tetragonal V6MnCo in No. 123, Ni on the Co site (Ni_Co), 1 in 4; HSE; density of states within about 0.4 eV of the Fermi level 0.606 states/eV per atom